LDA predicts that HfSi4C3Ge2 (I-4m2) has an average DOS within approximately ±0.2 eV of the Fermi level of 0.284 states/eV per atom.

PBE predicts that TaMn2 (P63/mmc) (remark: doubtful) has a magnetic moment of 0.00 μ_B/atom.